Computed values

Ta2Pd9Au (#123), neutral antisite Au on the Ta sublattice (Au_{Ta}), 24-atom cell by DFT-PBEsol -> density of states within about 0.4 eV of the Fermi energy 0.662 states/eV per atom
Cu2MnGaSe4 (#121), neutral Mn-site vacancy (V_{Mn}), 32-atom cell, from the pure elements by DFT-PBEsol -> formation energy 1.62 eV
LaSc5Zn4, (101) thin film, about 10 Å thick (on the ordered crystal's own axes) by DFT-r2SCAN -> density of states within about 0.2 eV of the Fermi energy 1.081 states/eV per atom
TiIrAl5 (#123), substitutional Ru on the Ir site (Ru_{Ir}), 1 in 4 by DFT-PBEsol -> density of states within about 0.4 eV of the Fermi energy 0.431 states/eV per atom
ZrTi2Ni9(0001) slab (#166), 18.7 Å film by PET-OMAD-S (machine-learned potential) -> γ_surf 2.35 J/m2
Sn2Ge6Se7Te (#6), neutral Ge-site vacancy (V_{Ge}) (site 3 of 6), 32-atom cell by r2SCAN+rVV10 (remark: doubtful: the cells may differ in a second way, such as a distortion that only some of them made, so their differences needn't come from the stated change) -> average outward displacement of the defect's nearest neighbors 0.565 Å, maximum host-atom displacement 1.750 Å
VNb4O12 (P1) by DFT-HSE06 -> lattice parameter a 5.082 Å, unit-cell edge length b 5.550 Å, unit-cell parameter c 7.646 Å
MgAu14Al (P4/mmm), neutral Au vacancy (site 3 of 5), 32-atom cell, from the pure elements by MACE-MPA-0 (machine-learned potential) -> formation energy 0.46 eV
MgAg3Ga3 (#148) by PET-OMat-S (machine-learned potential) -> bulk modulus K 57 GPa
Ta2WVS8 (#156), substitutional Sb on the S site (Sb_{S}) (site 6 of 8), 1 in 24 by HSE06+D3(BJ) (remark: doubtful: it includes the strain energy of another functional's geometry) -> substitutional energy 2.89 eV
HfTaCN (#166) by DFT-PBEsol -> average volume per atom 11.2 Å³ per atom
Mg6In8Ga (#148) by PET-MAD-S 1.6 (machine-learned potential) -> bulk modulus K 41 GPa
Y8C3NSe4 (#166), substitutional Te on the Se site (Te_{Se}) (site 1 of 2), 1 in 8 by r2SCAN+D3(BJ)-ATM -> density of states within about 0.4 eV of the Fermi energy 0.172 states/eV per atom
Ba2TaS2Se2 (#139) by MVS -> density of states within about 0.4 eV of the Fermi energy 0.365 states/eV per atom
Ta3Ni (#223), substitutional Sc on the Ta site (Sc_{Ta}), 1 in 24 by rVV10 (remark: doubtful: it includes the strain energy of another functional's geometry) -> substitutional energy 0.02 eV
Ag2SiS3 (#9), substitutional Pt on the Ag site (Pt_{Ag}) (site 1 of 2), 1 in 12 by TASK -> calculated E_gap (HOMO-LUMO) 0.698 eV